SrY2Se2S2 (space group P2) (2 + 2 superlattice) was studied in vdW-DF3-opt2 (remark: doubtful: it includes the strain energy of another functional's geometry), where its formation energy equals -2.14 eV/atom.

Within r2SCAN, monoclinic BaCaZrPbO$_{6}$ (space group Cm, monoclinic) (1 + 1 superlattice) is found to have a volume of 14.4 Å³/atom.

Within r2SCAN, tetragonal RhAuCd$_{2}$In$_{2}$ (space group P4mm, tetragonal) (3 + 3 superlattice) is found to have a formation energy of -0.24 eV/atom.

Within SevenNet-0 (machine-learned potential), orthorhombic CoRhIn$_{4}$ (space group Pmmm, orthorhombic) (1 + 1 superlattice) is found to have a volume of 20.7 Å³/atom.

Within PET-OMat-S (machine-learned potential), monoclinic La$_{2}$NiPtCu$_{4}$ (space group Pc, monoclinic) (2 + 2 superlattice) is found to have a bulk modulus of 79 GPa.

trigonal AgPtB (space group P$\bar{3}$m1, trigonal) (4 + 4 superlattice) was studied in HISS, where its density of states within about 0.4 eV of the Fermi level equals 0.317 states/eV per atom.

Ta3W3Au2 (space group R-3) (2 + 2 superlattice) was studied in r2SCAN, where its density equals 18.33 g/cm³, its mean distance to the nearest neighbour equals 2.599 Å, its lattice constant a equals 7.211 Å, its lattice constant c equals 17.96 Å, its mean distance from Ta to its 14 nearest neighbours equals 2.996 Å and its mean distance from W to its 14 nearest neighbours equals 2.967 Å.

Cd4S2SeTe (space group I-4) was studied in SevenNet-0 (machine-learned potential), where its formation energy equals -0.59 eV/atom.

tetragonal GdZn$_{2}$SiGe (space group P4/mmm, tetragonal) (1 + 1 superlattice) was studied in MACE-MPA-0 (machine-learned potential), where its bulk modulus equals 77 GPa.

Within HSE06, hexagonal NpAlGa (space group P6/mmm, hexagonal) (1 + 1 superlattice) is found to have a density of states within about 0.4 eV of the Fermi level of 0.495 states/eV per atom, a spin polarisation near the Fermi level of 17.52 % and a largest spin moment on one atom of 3.769 μB.

Within r2SCAN, orthorhombic Ta$_{2}$RhCu$_{5}$ (space group Amm2, orthorhombic) is found to have a density of 12.08 g/cm³, a mean distance to the nearest neighbour of 2.552 Å, a lattice constant a of 4.287 Å, a lattice constant b of 5.406 Å, a lattice constant c of 9.282 Å and a mean distance from Ta to its 12 nearest neighbours of 2.685 Å.

Within r2SCAN, La2Lu2Ge2O (space group I4/mmm) is found to have a density of states within about 0.4 eV of the Fermi level of 0.685 states/eV per atom.